Calculated properties

## a-InGaZnO4 obtained at a quenching rate of 3 K ps⁻¹, O atom (neighbours Ga at 1.89 Å (which has 5 O), In at 2.17 Å (6 O), In at 2.24 Å (6 O), In at 2.36 Å (6 O)), pristine, quenched model 4
r²SCAN ΔSCF results
remark: not checked against measurements; a learned potential made the glass
core-level O 1s binding-energy shift (relative to its element's mean in the defect-free film): 0.05 eV